Computed values

A Si$_\text{Hf}$-Nb$_\text{Hf}$ pair in monoclinic hafnium(IV) oxide (P2$_1$/c) (charge -1, spin 1, about C1 symmetry, nucleus: Hf with 7 O at 2.04 to 2.26 Å, 3.57 Å from the atom with the most spin) was studied in PBEsol on HSE06 geometries (remark: hardly checked against measurements for such a metal; the isotropic part lacks core polarization), where its Hf-177 isotropic HFCC equals 6.69 MHz and its ¹⁷⁷Hf dipolar HFC A$_{dip}$ (A∥ = A$_{iso}$ + 2A_dip) equals -0.20 MHz.